Calculated properties

When BaSi3O7 (space group P21/c) is calculated with HSE, the formation energy from the elements is -3.00 eV/atom.